Calculated properties

Ni12Ge2As2P2H (P1) (no spin) was studied in r²SCAN, where its volume per atom equals 11 Å^3/atom.